First-principles data

| compound | symmetry | method | shear modulus (Hill average) [GPa] | Young's modulus (Hill average) [GPa] | elastic constant C11 [GPa] | elastic constant C12 [GPa] | elastic constant C44 [GPa] | Poisson's ratio (Hill average) |
|---|---|---|---|---|---|---|---|---|
| cubic cesium rubidium rhodium chloride Cs2RbRhCl6 | Fm-3m, cubic | PET-MAD-S 1.6 (machine-learned potential) | 9.11 | 23.74 | 51.27 | 4.48 | 4.25 | 0.303 |